DFT results

Calculations on a Zn atom (neighbours O at 1.91, 1.93 and 2.01 Å; nearest metal Zn at 2.90 Å; 2.15 Å from the defect) at an O vacancy with one H 3.5 Å away (charge 0; as H on metal; the missing O was bonded to 1 In, 1 Ga and 2 Zn; the metals nearest to the vacant site are Zn at 1.6 Å, Ga at 2.1 Å, Zn at 2.2 Å, Zn at 2.2 Å and Zn at 3.6 Å) in a-InGaZnO₄ with r²SCAN (remark: a learned potential made the glass; this form is never the stable one in HSE06) yield a s-orbital spin population in the atom's PAW sphere of 0.004 electrons, a p component of the local spin magnetization in the PAW sphere of 0.009 electrons and an atomic d spin population ρ_d within the PAW radius of 0.007 electrons.